First-principles data

RPA@r2SCAN gives LiTaPtCd (F-43m) a formation enthalpy of -0.3 eV/atom.

SevenNet-0 (machine-learned potential) predicts that Mg6Hf2ZrIn3 (#12) has a formation enthalpy of -0.1 eV/atom.